At the harmonic transition-state theory on optB88-vdW//rev-vdW-DF2 level, H loss from adsorbed Si2H6 to give SiH3SiH2* and H* on the Co/Si termination of CoSi(100) after preadsorption of 3.4 CO/nm² (1.17 nm² cell) (remark: the same calculation in rev-vdW-DF2 missed its lab check on clean surfaces' barriers; no saddle was found on the path) shows a log10 of the backward rate constant in s⁻¹ (300 °C, per site at unit coverages) of 9.9 and a log10 of the reaction probability per collision from the gas (300 °C, if the layer doesn't block it) of 0.0.

According to HSE, a Mg_Si-Cu_i pair in quartz (SiO2) (space group #154) (charge +2, spin 3/2, about C1 symmetry, nucleus: O with 1 Si at 1.68 Å and 1 Mg at 1.95 Å, with the most spin) has a principal ¹⁷O hyperfine value (smallest in size) of 28.5 MHz, a principal ¹⁷O hyperfine value (middle in size) of 28.7 MHz, a principal ¹⁷O hyperfine value (largest in size) of -101 MHz and a core-polarization part of the isotropic ¹⁷O hyperfine coupling of 35.9 MHz.

At the r²SCAN level, a Si dangling bond (backed by three C) with added S near the interface of nitrided SiO2 on the polar faces of 4H-SiC (0.7 Å into the 4H-SiC from interface 1, the Si face, (0001), of 4H-SiC against nitrided SiO2) (remark: one site in one model; the site was built around H, so may be tight; a lower structure may be missing; its depth differs with its charge; not checked against measurements) shows a binding energy (positive if bound) relative to a free S atom (charge 0 before and after) of 3.42 eV, a binding energy (positive if bound) relative to a free S atom (charge -1 before and after) of 4.66 eV, a binding energy (positive if bound) relative to a free S atom (Fermi level at mid-gap of 4H-SiC) of 3.52 eV and a binding energy (positive if bound) relative to a free S atom (Fermi level at the CBM of 4H-SiC) of 4.66 eV.

At the r2SCAN on HSE06 geometries level, Ga on Zr's site next to Nb on Zr's site in monoclinic ZrO2 (space group P21/c) (charge -1, spin 1/2, about C1 symmetry, nucleus: O with 3 Zr at 2.15 to 2.27 Å and 1 Nb at 2.25 Å, 2.25 Å from the atom with the most spin) shows a quadrupole coupling eQVzz/h of ¹⁷O of 0.71 MHz and a net spin on the atom (in its Voronoi cell) of 0.021 electrons.

According to r²SCAN, an O atom (bonded to 1 Ga and 2 Zn; 3.70 Å from the defect) at interstitial H (charge +1; as a hydroxyl; nearest metals Zn at 2.2 Å, Zn at 2.4 Å, Ga at 2.4 Å, In at 2.7 Å and Zn at 2.8 Å) in amorphous In-Ga-Zn oxide (In:Ga:Zn = 1:3:6) (remark: such values missed their lab check; a learned potential made the glass) has a quadrupole coupling C_Q of ¹⁷O of 4.02 MHz and a field-gradient asymmetry η of 0.35.

At the HSE06-D3(BJ)//r2SCAN+rVV10 level, the reaction Sn(OCH3)3* + F* + CH3OH(g) → Sn(OCH3)4* + HF(g) at a top Sn atom (originally bonded to 6 F) on (001) facet of SnF4 (1.65 nm² cell) (remark: not checked against measurements; a state may be metastable) shows a reaction energy of the ligand's uptake of 0.64 eV.

At the TASK on r2SCAN geometries level, As-site-doped AlAs (F-43m) with 3.4×10²⁰ Te atoms per cm³ (1.56% of that sublattice) (periodic array of neutral dopants, at the undoped r2SCAN lattice, no spin-orbit coupling) (remark: the same calculation in HSE06 missed its lab check) shows a computed change in the band gap on doping (between the host-like band edges) of -0.031 eV.

At the HSE level, C on O's site with added H near the interface of amorphous Al2O3 on amorphous InGa3Zn2O8 (1.0 Å into the amorphous InGa3Zn2O8 from interface 1) (remark: one site in one model; one charge is only metastable; the glass itself may hold the carrier; the passivant doesn't stay bonded at the defect; includes a wider rearrangement of the stack; this method missed its lab check) shows a transition level above valence band of amorphous InGa3Zn2O8 (+1/0) of 2.94 eV.

According to DD-RSH-CAM, Mg_i in ordered In0.5Al0.5P (space group #115) (remark: the guest may have taken a host atom's site) has a distance from the Mg atom to its nearest neighbour, P (charge 0) of 2.37 Å.

At the HSE level, an O vacancy with added H near the interface of monoclinic HfO2(001) on amorphous SiO2 (1.5 Å into the monoclinic HfO2 from interface 1) (remark: one site in one model; the defect moves or rebonds away from this site; the passivant doesn't stay bonded at the defect; its depth differs with its charge; not checked against measurements) shows a passivation reaction energy (negative if exothermic) exchanging atoms with H2 molecules (Fermi level at mid-gap of monoclinic HfO2) of 0.06 eV.

According to harmonic transition-state theory on RPBE//rev-vdW-DF2, the dissociation of adsorbed HCOOH into adsorbed HCOO and H on O-precovered Ru(10-15) (8.9 O atoms per nm²) (1.35 nm² cell) (remark: the layer rearranges into a higher form than its reference, and a lower one may exist; the search may have missed a lower arrangement of the layer; any barrier to entering the layer is left out) has a log10 of the reaction probability per collision from the gas (300 °C, if the layer doesn't block it) of -9.4.

At the HSE06-D3(BJ) on r2SCAN+rVV10 geometries level, an antiparallel bilayer of CdI2-type ZnBr2 on PtSe2 in AbC CbA stacking (sites lettered from the bottom, anions in capitals, strained to a common lattice) (remark: not checked against measurements) shows an electrostatic potential step (vacuum above minus below) of 70.2 mV.

At the r²SCAN level, an O atom (bonded to 3 In; 3.61 Å from the defect) at an O vacancy (charge +2; the missing O was bonded to 2 In, 1 Ga and 1 Zn; nearest metals Ga at 1.6 Å, Zn at 2.1 Å, In at 2.6 Å, In at 2.8 Å and Zn at 3.4 Å) in amorphous indium gallium zinc oxide with an atomic ratio of In:Ga:Zn = 2:1:2 (remark: not checked against measurements; a learned potential made the glass; without the cell's charged background, about 0.2 eV higher per unit of positive charge; with the core hole its sign may differ) shows an initial-state O 1s binding-energy shift (relative to its element's mean in the defect-free film) of -0.40 eV and an initial-state O 1s binding-energy shift (relative to the same atom without the defect) of 0.09 eV.

According to r2SCAN+rVV10, the band of the umbrella of CH3 bonded to Si (2 modes per cell) at the reacting site after the step O-H* + O-SiMe2(NMe2)* → (O)2SiMe2* + HNMe2 (earlier: SiMe2(NMe2)2 binds at O-H and loses NMe2 as HNMe2) on hydroxylated α-Al2O3(0001), with 15.3 bridging OH per nm² (1.4 nm² cell) (remark: such values missed their lab check in r2SCAN+rVV10; the product may have lower forms) has a harmonic wavenumber (intensity-weighted mean) of 1262 cm-1 and a harmonic wavenumber with D in place of H of 1004 cm-1.

At the r²SCAN level, O_C in cubic diamond (C) (net spin 1 μB at charge +1 and 0 μB at charge 0) (remark: the spin is unsure; may be a broken-symmetry spin state; other motions may carry the capture; such barriers missed their lab check, and real ones can be far lower) shows a Marcus capture barrier (hole capture at charge 0) of 0.22 eV.

According to rev-vdW-DF2, HF dissociation (HF* → F* + H*) on TaSi2(10-12), Si terminated, at a F precoverage of 19.6 per nm² (1.53 nm² cell) (remark: this method missed its lab check on clean surfaces' barriers; the surface itself rearranges; the layer rearranges into a lower form than its reference; the layer has a lower arrangement that the search missed; counts from the reactant's rearranged layer; the top may be too high, as its layer is in a higher form than the reactant's; may include a further rebuilding of the surface; a lower path, on which other bonds change too, may exist) has an activation barrier from the adsorbed reactant of 2.18 eV.

At the r²SCAN level, an In atom (bonded to 7 O; to 6 O without the defect; 2.68 Å from the defect) at interstitial H (charge +1; as a hydroxyl; nearest metals Zn at 2.5 Å, In at 2.7 Å, Zn at 2.7 Å, In at 2.8 Å and Ga at 3.1 Å) in amorphous indium gallium zinc oxide with an atomic ratio of In:Ga:Zn = 2:3:1 (remark: not checked against measurements; a learned potential made the glass; includes a lasting rearrangement of the glass; without the cell's charged background, about 0.2 eV higher per unit of positive charge; with the core hole its sign may differ) shows an initial-state In 1s binding-energy shift (relative to its element's mean in the defect-free film) of 0.22 eV and an initial-state In 1s binding-energy shift (relative to the same atom without the defect) of 0.19 eV.

According to RPBE//rev-vdW-DF2, chd adsorbed on Ir(111) precovered with 2.5 Me-amd per nm² (1.61 nm² cell, Me-amd: N,N'-dimethylacetamidinate, chd: 1,3-cyclohexadiene) (remark: the same calculation in rev-vdW-DF2 missed its lab check on clean surfaces; the clean surface's cell may differ in width) has a change in adsorption energy from the clean surface (positive if weaker) of 1.77 eV.

According to ωB97M-V/C-PCM//B3LYP-D4, F⁻-induced Ge–O bond scission in the SiGe model cluster GeH(SiH3)2-OH in water (3 further explicit waters, etchant at 1 mol/L, associative path) (remark: this method missed its lab check; in ωB97M-V/SMD it lies below a neighboring minimum, so is no barrier from that side) has a Gibbs energy of the second transition state relative to the separated reactants (Ge-O breaks and 2 H transfers, 25 °C) of 77.7 kJ/mol.

According to DD-r2SCAN + one-dimensional multiphonon theory with HSE06 coupling, Sr on Al's site in wurtzite AlN (space group P63mc) (net spin 3 μB at charge +2 and 2 μB at charge +1, in a metastable form at charge +1) (remark: the spin is unsure; such values missed their lab check badly, and real capture can be far faster) has a direct multiphonon capture cross-section at 300 K (hole capture at charge +1) of 1.6e-18 cm².

At the LAK on r2SCAN geometries level, an O atom (bonded to 2 Ga and 1 Zn at 1.82 to 2.03 Å) in amorphous GaZnO_x (Ga/Zn = 2/1) (defect-free, quenched sample 7) (remark: such values missed their lab check; a learned potential made the glass) shows a quadrupole coupling C_Q of ¹⁷O of 4.89 MHz.

At the PBE0-D3(BJ)//ωB97X-D3(BJ) level, the gas-phase ion-pair formation e⁻ + TeCl(NEt2) → Te(NEt2)⁺ + Cl⁻ + e⁻ (remark: not checked against measurements; a ground state's spin is unsure) shows a thermochemical threshold energy at 0 K of 6.49 eV.

According to r²SCAN, a Zn atom (bonded to 5 O; 2.41 Å from the defect) at interstitial H (charge -1; as a hydroxyl; nearest metals Zn at 2.4 Å, Ga at 2.4 Å, In at 2.6 Å, In at 2.8 Å and Zn at 3.0 Å) in amorphous indium gallium zinc oxide with an atomic ratio of In:Ga:Zn = 2:1:3 (remark: such values missed their lab check; a learned potential made the glass; metals trap two of the electrons, and in HSE06 such forms are almost never as stable as charge +1; the sign means little, as η is near 1) has a quadrupole coupling C_Q of ⁶⁷Zn of -24.9 MHz and a field-gradient asymmetry η of 1.

According to r2SCAN-D4//ωB97X-D3(BJ), Al(CH3)2I + HI → Al(CH3)I2 + CH4 (gas-phase protonolysis) has a reaction enthalpy at 298 K of -147.2 kJ/mol.